[SG4] TiCu2Al4 in R3m, (11-20) surface, 4.2 Å film: density of states within about 0.2 eV of the Fermi level = 0.682 states/eV per atom
[DFT (PBEsol)] TiPt in Pnma, (001) face, d_slab = 10.9 Å: density of states within about 0.2 eV of the Fermi level = 0.889 states/eV per atom
[HSE06 hybrid DFT] Rh₃NiB₂ in C2/m, (100) face, d_slab = 5.5 Å: density of states within about 0.2 eV of the Fermi level = 0.750 states/eV per atom
[DFT-LDA] Mg2LaAs2 in P-3m1: density of states within about 0.2 eV of the Fermi level = 0.392 states/eV per atom
[DFT (PBEsol)] LaPtAlSi₂ in I4mm, (100) face, d_slab = 10.9 Å: density of states within about 0.2 eV of the Fermi level = 0.394 states/eV per atom
[HSE06 hybrid DFT] ScPt₂In in P4/mmm, (110) face, d_slab = 21.9 Å: density of states within about 0.2 eV of the Fermi level = 0.289 states/eV per atom
[r2SCAN meta-GGA] Ni2AgIn2, (11-20) film, about 9 Å thick, with Pd for the outermost Ag (remark: doubtful): density of states within about 0.2 eV of the Fermi level = 0.507 states/eV per atom
[DFT (PBEsol)] Sc₄PdNi₂Zn in R3̄m, (101̄0) face, d_slab = 6.5 Å: density of states within about 0.2 eV of the Fermi level = 0.825 states/eV per atom
[DFT (PBEsol)] Ca₃Zn₂Ge₄ in C2/m, (010) face, d_slab = 8.4 Å: density of states within about 0.2 eV of the Fermi level = 0.364 states/eV per atom
[mBEEF] Ti₃MoPt in Cmcm: density of states within about 0.2 eV of the Fermi level = 0.731 states/eV per atom
[rVV10] NiSe₂ in P3̄m1, 2D slab, 3L: density of states within about 0.2 eV of the Fermi level = 0.538 states/eV per atom
[DFT (PBEsol)] ScCoFeGe2 in I-4m2, (100) surface, 3.9 Å film: density of states within about 0.2 eV of the Fermi level = 0.796 states/eV per atom, spin polarisation near the Fermi level = -12.97 %, largest spin moment on one atom = 1.850 μB
[HSE06 hybrid DFT] La₄CSe₃ in P2/c, (010) face, d_slab = 8.4 Å: density of states within about 0.2 eV of the Fermi level = 0.358 states/eV per atom
[PBEsol+SOC] CoPt3 in Pmmm, (110) surface, 8.8 Å film: density of states within about 0.2 eV of the Fermi level = 1.350 states/eV per atom, largest spin moment on one atom = 2.010 μB, largest orbital moment on one atom, in size = 0.101 μB
[r²SCAN+rVV10] Cr₃Si₄ in I4/mmm, (110) face, d_slab = 10.7 Å: density of states within about 0.2 eV of the Fermi level = 0.465 states/eV per atom
[r²SCAN+SOC] WMo9 in P4/mmm, (110) surface, 4.4 Å film (remark: doubtful): density of states within about 0.2 eV of the Fermi level = 0.840 states/eV per atom
[r2SCAN meta-GGA] ordered Ta₀.₅Nb₀.₅W in P4/mmm, (110) face, d_slab = 11.3 Å: density of states within about 0.2 eV of the Fermi level = 0.772 states/eV per atom
[BEEF-vdW] ScTi₂Ga₄ in I4/mmm, (101) face, d_slab = 4.2 Å: density of states within about 0.2 eV of the Fermi level = 1.701 states/eV per atom
[r²SCAN+SOC] CaPt2GeSi in P4/nmm, (100) surface, 8.5 Å film: density of states within about 0.2 eV of the Fermi level = 0.547 states/eV per atom
[r2SCAN meta-GGA] Au3Ag4, (001) film, about 12 Å thick, with Hg for the outermost Ag: density of states within about 0.2 eV of the Fermi level = 0.260 states/eV per atom
[r²SCAN+D3(BJ)] Pd₅Zn in P6̄2m: density of states within about 0.2 eV of the Fermi level = 1.297 states/eV per atom
[rVV10] TiHfTaSe₆ in Cm, 2D slab, 2L: density of states within about 0.2 eV of the Fermi level = 0.449 states/eV per atom
[optB88-vdW] SrRhAs in P213, (001) surface, 9.7 Å film: density of states within about 0.2 eV of the Fermi level = 0.515 states/eV per atom
[DFT (PBEsol)] CoNi₂Cu in I4/mmm, (100) face, d_slab = 5.2 Å: density of states within about 0.2 eV of the Fermi level = 1.390 states/eV per atom, spin polarisation near the Fermi level = -77.36 %, largest spin moment on one atom = 1.914 μB
[r2SCAN meta-GGA] CoPt₂ in I4₁/amd, (001) face, d_slab = 22.9 Å (remark: doubtful): density of states within about 0.2 eV of the Fermi level = 0.814 states/eV per atom
[DFT-LDA] Sc₂Cu₂Bi in P4/mbm, (101) face, d_slab = 10.0 Å: density of states within about 0.2 eV of the Fermi level = 0.690 states/eV per atom
[r2SCAN meta-GGA] BaCaLa in P4/nmm, (100) face, d_slab = 9.8 Å: density of states within about 0.2 eV of the Fermi level = 1.597 states/eV per atom
[r2SCAN meta-GGA] Y₄ScAu₅ in P4/mmm, (110) face, d_slab = 9.9 Å (remark: doubtful): density of states within about 0.2 eV of the Fermi level = 0.882 states/eV per atom
[PBEsol+SOC] MgMnRhPt in F4̄3m: density of states within about 0.2 eV of the Fermi level = 0.495 states/eV per atom, largest spin moment on one atom = 3.537 μB, largest orbital moment on one atom, in size = 0.034 μB
[HSE06 hybrid DFT] C40 TiSi₂: density of states within about 0.2 eV of the Fermi level = 0.326 states/eV per atom
[r2SCAN meta-GGA] CoNiAl6 in R3m, (11-20) surface, 5.5 Å film: density of states within about 0.2 eV of the Fermi level = 0.529 states/eV per atom, spin polarisation near the Fermi level = -30.71 %, largest spin moment on one atom = 1.953 μB
[DFT (PBEsol)] Mn₂Fe₅Co in P6̄m2, (112̄0) face, d_slab = 6.1 Å (remark: doubtful): density of states within about 0.2 eV of the Fermi level = 1.259 states/eV per atom, spin polarisation near the Fermi level = 5.37 %, largest spin moment on one atom = 2.814 μB